Simulation summary

- Sc4CS (space group Imma, no. 74): r2SCAN meta-GGA number of electrons in occupied 3d states per Sc atom 1.8, occupied Sc 3d band center relative to the Fermi level -1.86 eV, number of electrons in occupied 2p states per C atom 3.5, occupied C 2p band center relative to the Fermi level -2.54 eV, number of electrons in occupied 3p states per S atom 4.7, occupied S 3p band center relative to the Fermi level -5.37 eV
- CrTlK2Cl8 (space group P2/m, no. 10): r2SCAN+U+rVV10 effective hole mass along the crystallographic c axis 1.7 mₑ
- V2Be2O7 (space group C2/c, no. 15): r2SCAN meta-GGA electron eff. mass (23° off the (100) normal) 5.8 mₑ, m_e* at 7° from [10−1] 8.9 mₑ, m_e*[010] 23 mₑ
- TaTi2C2 (space group C2/c, no. 15): r2SCAN meta-GGA number of electrons in occupied 3d states per Ti atom 2.8, occupied Ti 3d band center relative to the Fermi level -2.46 eV, number of electrons in occupied 5d states per Ta atom 3.8, number of electrons in occupied 2p states per C atom 3.4, occupied C 2p band center relative to the Fermi level -3.91 eV